We ran r2SCAN+rVV10 on AgCaSr2N (P4/mmm, tetragonal) and found that its orbital-resolved DOS at EF for Sr 4d (eV⁻¹ per Sr atom) is 0.54, its orbital-resolved DOS at EF for Ca 3d (eV⁻¹ per Ca atom) is 0.40, its orbital-resolved DOS at EF for Ag 4d (eV⁻¹ per Ag atom) is 0.020 and its orbital-resolved DOS at EF for N 2p (eV⁻¹ per N atom) is 0.18.
When La2Au3Zn4Al (P-4m2) is calculated with r2SCAN, the orbital-resolved DOS at EF for La 5d (eV⁻¹ per La atom) is 1.19, the orbital-resolved DOS at EF for La 4f (eV⁻¹ per La atom) is 0.13, the orbital-resolved DOS at EF for Au 5d (eV⁻¹ per Au atom) is 0.088, the orbital-resolved DOS at EF for Zn 3d (eV⁻¹ per Zn atom) is 0.010 and the orbital-resolved DOS at EF for Al 3p (eV⁻¹ per Al atom) is 0.60.
We ran r2SCAN on Ga4Au2Y (Pnma, orthorhombic) and found that its orbital-resolved DOS at EF for Y 4d (eV⁻¹ per Y atom) is 0.44, its orbital-resolved DOS at EF for Au 5d (eV⁻¹ per Au atom) is 0.067, its orbital-resolved DOS at EF for Ga 4s (eV⁻¹ per Ga atom) is 0.065 and its orbital-resolved DOS at EF for Ga 4p (eV⁻¹ per Ga atom) is 0.19.
When SnPd3Sb2 (P2_1/m, monoclinic) is calculated with r2SCAN, the orbital-resolved DOS at EF for Pd 4d (eV⁻¹ per Pd atom) is 0.27, the orbital-resolved DOS at EF for Sn 5s (eV⁻¹ per Sn atom) is 0.13, the orbital-resolved DOS at EF for Sn 5p (eV⁻¹ per Sn atom) is 0.42, the orbital-resolved DOS at EF for Sb 5s (eV⁻¹ per Sb atom) is 0.076 and the orbital-resolved DOS at EF for Sb 5p (eV⁻¹ per Sb atom) is 0.47.
We ran r2SCAN on La2Cu3 (Cmce) and found that its orbital-resolved DOS at EF for La 5d (eV⁻¹ per La atom) is 1.12, its orbital-resolved DOS at EF for La 4f (eV⁻¹ per La atom) is 0.12 and its orbital-resolved DOS at EF for Cu 3d (eV⁻¹ per Cu atom) is 0.095.
When IrPdBi2O8 (P2/m, monoclinic) is calculated with r2SCAN, the orbital-resolved DOS at EF for Bi 6s (eV⁻¹ per Bi atom) is 0.18, the orbital-resolved DOS at EF for Bi 6p (eV⁻¹ per Bi atom) is 0.040, the orbital-resolved DOS at EF for Pd 4d (eV⁻¹ per Pd atom) is 0.44, the orbital-resolved DOS at EF for Ir 5d (eV⁻¹ per Ir atom) is 0.34 and the orbital-resolved DOS at EF for O 2p (eV⁻¹ per O atom) is 0.20.
When CuHfLaAs3 (P2_1/m, monoclinic) is calculated with r2SCAN, the orbital-resolved DOS at EF for La 5d (eV⁻¹ per La atom) is 0.22, the orbital-resolved DOS at EF for La 4f (eV⁻¹ per La atom) is 0.079, the orbital-resolved DOS at EF for Hf 5d (eV⁻¹ per Hf atom) is 0.24, the orbital-resolved DOS at EF for Cu 3d (eV⁻¹ per Cu atom) is 0.27, the orbital-resolved DOS at EF for As 4s (eV⁻¹ per As atom) is 0.007 and the orbital-resolved DOS at EF for As 4p (eV⁻¹ per As atom) is 0.45.
When ScSrSi (P4/nmm, tetragonal) is calculated with r2SCAN, the orbital-resolved DOS at EF for Sr 4d (eV⁻¹ per Sr atom) is 0.11, the orbital-resolved DOS at EF for Sc 3d (eV⁻¹ per Sc atom) is 0.19 and the orbital-resolved DOS at EF for Si 3p (eV⁻¹ per Si atom) is 0.022.
When IrNi3La4 (Pmm2, orthorhombic) is calculated with r2SCAN, the orbital-resolved DOS at EF for La 5d (eV⁻¹ per La atom) is 0.78, the orbital-resolved DOS at EF for La 4f (eV⁻¹ per La atom) is 0.073, the orbital-resolved DOS at EF for Ni 3d (eV⁻¹ per Ni atom) is 0.29 and the orbital-resolved DOS at EF for Ir 5d (eV⁻¹ per Ir atom) is 0.23.
We ran r2SCAN on CrTiGe (I4/mmm, tetragonal) and found that its orbital-resolved DOS at EF for Ti 3d (eV⁻¹ per Ti atom) is 0.76, its orbital-resolved DOS at EF for Cr 3d (eV⁻¹ per Cr atom) is 0.50, its orbital-resolved DOS at EF for Ge 4s (eV⁻¹ per Ge atom) is 0.018 and its orbital-resolved DOS at EF for Ge 4p (eV⁻¹ per Ge atom) is 0.099.
We ran r2SCAN on MgRuGa2 (P21/c) and found that its orbital-resolved DOS at EF for Ru 4d (eV⁻¹ per Ru atom) is 0.47, its orbital-resolved DOS at EF for Ga 4s (eV⁻¹ per Ga atom) is 0.024 and its orbital-resolved DOS at EF for Ga 4p (eV⁻¹ per Ga atom) is 0.22.
We ran r2SCAN on Ag6GaAl (P4/mmm) and found that its orbital-resolved DOS at EF for Ag 4d (eV⁻¹ per Ag atom) is 0.053, its orbital-resolved DOS at EF for Ga 4s (eV⁻¹ per Ga atom) is 0.087, its orbital-resolved DOS at EF for Ga 4p (eV⁻¹ per Ga atom) is 0.63 and its orbital-resolved DOS at EF for Al 3p (eV⁻¹ per Al atom) is 0.53.